* PdNiGe in P4/nmm: hybrid DFT (HSE06) density of states N(E) averaged over approximately E_F ± 0.4 eV 0.149 states/eV per atom
* YAu4Sn in P4/mmm, v(Y)[0] defect, 24-atom cell: rMS-RPBEl density of states N(E) averaged over approximately E_F ± 0.4 eV 0.363 states/eV per atom
* MnCo4In in F-43m, neutral Mn vacancy, 24-atom cell: r2SCAN+rVV10 density of states N(E) averaged over approximately E_F ± 0.4 eV 0.827 states/eV per atom, spin polarization near the Fermi level -58.35 %, total spin magnetic moment of the cell 39.52 μ_B, maximum local spin moment 3.832 μ_B
* Ca2MgAg3 in P-3m1, Hf(Ca) defect (site 2 of 3), 1 in 12: DFT-PBEsol density of states N(E) averaged over approximately E_F ± 0.4 eV 0.555 states/eV per atom
* TiPt6Ga in P4/mmm, neutral He interstitial, 32-atom cell: hybrid DFT (HSE06) density of states N(E) averaged over approximately E_F ± 0.4 eV 0.367 states/eV per atom
* LaAu9Zn3 in P-1, v(Au)[0] defect (12-fold site), 26-atom cell: SOGGA density of states N(E) averaged over approximately E_F ± 0.4 eV 0.351 states/eV per atom
* MgAlB4 in P6/mmm, Tl substituting for Al, 1 in 4: hybrid DFT (HSE06) density of states N(E) averaged over approximately E_F ± 0.4 eV 0.099 states/eV per atom
* Al5N4As in Cm, v(Al)[0] defect (next to 4 N), 30-atom cell: DFT (r2SCAN) density of states N(E) averaged over approximately E_F ± 0.4 eV 0.173 states/eV per atom
* ScCuGe in P-62m, In(Ge) defect (next to 6 Cu and 3 Sc), 11.1% In: hybrid DFT (HSE06) density of states N(E) averaged over approximately E_F ± 0.4 eV 0.188 states/eV per atom
* Ta6Nb5 in C2/m, v(Nb)[0] defect (next to 3 Nb and 5 Ta), 33-atom cell: hybrid DFT (HSE06) density of states N(E) averaged over approximately E_F ± 0.4 eV 1.069 states/eV per atom
* ordered W0.5Mo0.5 in R3, O(i)[0] defect, 32-atom cell: MS0 density of states N(E) averaged over approximately E_F ± 0.4 eV 0.554 states/eV per atom
* ordered Hf0.5Zr0.5Sb0.5As0.5 in P-6m2, Sb(Zr)[0] defect, 32-atom cell: DFT-PBEsol density of states N(E) averaged over approximately E_F ± 0.4 eV 0.334 states/eV per atom
* Hf4TiCN4 in I4/m, C(N)[0] defect, 30-atom cell: HSEsol density of states N(E) averaged over approximately E_F ± 0.4 eV 0.238 states/eV per atom
* La6Ge2AsTe3 in P-1: TM density of states N(E) averaged over approximately E_F ± 0.4 eV 0.286 states/eV per atom
* Sr8Pd5Au in I-4, Ag substituting for Pd (site 1 of 2), 20% Ag: hybrid DFT (HSE06) density of states N(E) averaged over approximately E_F ± 0.4 eV 0.441 states/eV per atom
* gamma-molybdenum monocarbide, Ta(Mo) defect, 1 in 18: AM05 density of states N(E) averaged over approximately E_F ± 0.4 eV 0.263 states/eV per atom
* Au14CuIn in Amm2, v(Au)[0] defect (site 4 of 7), 32-atom cell: DFT-PBEsol density of states N(E) averaged over approximately E_F ± 0.4 eV 0.302 states/eV per atom
* YPtZnAl2 in I4mm, H(i)[0] defect, 25-atom cell: DFT-PBEsol density of states N(E) averaged over approximately E_F ± 0.4 eV 0.471 states/eV per atom
* Ba4AgP in P2/m: AM05 density of states N(E) averaged over approximately E_F ± 0.4 eV 1.094 states/eV per atom
* Au2Cu4Sn5Bi in P3m1, v(Cu)[0] defect (next to 3 Bi, 2 Cu and 3 Sn), 36-atom cell: HISS density of states N(E) averaged over approximately E_F ± 0.4 eV 0.292 states/eV per atom
* luzonite Cu3AsS4, Si(As) defect, 1 in 4: DFT-PBEsol density of states N(E) averaged over approximately E_F ± 0.4 eV 0.330 states/eV per atom
* In3Sn5 in Pmmm, v(In)[0] defect (next to 4 In and 8 Sn), 32-atom cell: hybrid DFT (HSE06) density of states N(E) averaged over approximately E_F ± 0.4 eV 0.461 states/eV per atom
* RuCo2Ni in P4/mmm, v(Ru)[0] defect, 32-atom cell: DFT (r2SCAN) density of states N(E) averaged over approximately E_F ± 0.4 eV 0.868 states/eV per atom, spin polarization near the Fermi level -37.00 %, total spin magnetic moment of the cell 47.19 μ_B, maximum local spin moment 2.079 μ_B
* YAlSn2 in P4/mmm, Y(Al)[0] defect, 32-atom cell: DFT-PBEsol density of states N(E) averaged over approximately E_F ± 0.4 eV 0.477 states/eV per atom